1. Sr2MgCu [P4mm]: r²SCAN+SOC electronic DOS in a window of about ±0.2 eV centered on the Fermi energy 0.532 states/eV per atom, average Fermi velocity 5.056 10⁵ m/s
2. ScTa2Al4 [I4/mmm]: AM05 volume per atom 17.4 Å³ per atom
3. CaCu5-type SrPt5: CHGNet 0.3.0 (machine-learned potential) (remark: without LO-TO splitting) highest-frequency Γ mode without LO–TO splitting 170 1/cm
4. InSn [P4/mmm]: LDA electronic DOS in a window of about ±0.2 eV centered on the Fermi energy 0.506 states/eV per atom, average Fermi velocity 11.12 10⁵ m/s
5. ordered Hg0.5Zn0.5Se [I-42d]: r²SCAN50 calculated band gap 3.39 eV
6. MgGeP2O8 [C2/m]: SevenNet-0 (machine-learned potential) wavenumber of the lowest-lying optical phonon at the Brillouin zone centre (negative if imaginary) 118.2 1/cm
7. RuIn3 [P42/mnm]: HSE06 calculated minimum vertical band gap 1.113 eV
8. Mo2Ru3Ni [P-6m2], strained +4.5% in shear between [11-20] and [1-100]: PBEsol electronic DOS in a window of about ±0.2 eV centered on the Fermi energy 1.185 states/eV per atom, spin polarization near the Fermi level -3.67 %, highest spin moment of any atom 0.086 μ_B, E_strained − E_unstrained 9.963 meV/atom, τ 5.052 GPa